{"formula": "low-density amorphous InGaZnO4 (mass density 5.53 g/cm³) containing an O_i defect", "case": "at a site where it rests at charge 0 as a peroxide ion, with O bonded to Zn at 2.05 Å, Zn at 2.05 Å, Zn at 2.35 Å, and O bonded to Zn at 2.14 Å, In at 2.20 Å, In at 2.26 Å", "xc": "hybrid DFT (HSE06)", "remark": "a learned potential made the glass; not checked against measurements, and a related check on crystals missed; a single hole may be bound too weakly; one site in one model", "effective electron correlation energy (U) [eV]": -0.41}